Calculations on a surface Mo atom (bonded to 10 Mo, and to O and N of the adsorbate; 0.1 Å above the adsorbate-free surface's top heavy atom) beside reacted N2O (split into N2 (on Mo) and O (on Mo)) on bare Mo(110) surface (areal coverage of 0.89 per square nanometer) with r2SCAN on r2SCAN+rVV10 geometries (remark: other products may be lower) yield a ground-state Bader charge of Mo of 0.62 e and a Bader charge on Mo in the core-hole state, including the charge of the hole of 0.18 e.